First-principles data

r2SCAN+rVV10 gives C<sub>22</sub>H<sub>22</sub>MnN<sub>8</sub>O<sub>6</sub>S<sub>2</sub> [P-1, No. 2] a shear modulus G of 6.2 GPa, a Young's modulus of 16.1 GPa, a Poisson's ratio of 0.30, a mass density of 1.61 g/cm³, a bulk modulus under hydrostatic loading of 11.5 GPa and a universal anisotropy factor A<sub>U</sub> of 2.8.